Crystal; Space group; Case; Theory; Result; experiment
SnGeSi4N8; Pm, no. 6; -; PBE; "calculated max. energy gap near E_F 2.627 eV; calculated energy of the lowest unoccupied state relative to the highest occupied state 2.627 eV"; -
Cu2ZnHfS4; I-4, no. 82; copper-site silver (AgCu) (site 1 of 2), 1 in every 8 substituted; PBEsol; "calculated max. energy gap near E_F 1.300 eV; calculated energy of the lowest unoccupied state relative to the highest occupied state 1.300 eV"; -
Si5C3; P-43m, no. 215; -; AM05; "calculated max. energy gap near E_F 0.217 eV; calculated energy of the lowest unoccupied state relative to the highest occupied state 0.000 eV"; -
ordered Ga0.8Al0.2P; Cm, no. 8; phosphorus-site arsenic (AsP) (site 4 of 5), 1 in every 15 substituted; SCAN; "calculated max. energy gap near E_F 1.829 eV; calculated energy of the lowest unoccupied state relative to the highest occupied state 1.829 eV"; -
SrCd2PAs; P4mm; Ag substituting for Cd, 25% Ag; PBEsol; "calculated max. energy gap near E_F 0.506 eV; calculated energy of the lowest unoccupied state relative to the highest occupied state 0.000 eV"; -
Si2N2O; Cmc21; neutral H interstitial, 40-atom cell; r2SCAN; "calculated max. energy gap near E_F 3.738 eV; calculated energy of the lowest unoccupied state relative to the highest occupied state 3.738 eV"; -
wurtzite aluminum arsenide; -; arsenic-site oxygen (OAs), 1 in every 24 substituted; HSE06; "calculated max. energy gap near E_F 0.887 eV; calculated energy of the lowest unoccupied state relative to the highest occupied state 0.124 eV; maximum site-projected spin moment 0.043 μ_B"; undoped AlAs (phase not stated): band gap 2.24 eV (4 K)
Li2S; Immm; Br substituting for S, under +3.6% of biaxial strain in the (110) plane, 1 in 8; PBE; "calculated max. energy gap near E_F 2.951 eV; calculated energy of the lowest unoccupied state relative to the highest occupied state 0.000 eV"; -